Q: What does r2SCAN meta-GGA give for Hf₂CuGa₃ [Cm]?
A: The formation enthalpy is -0.5 eV per atom.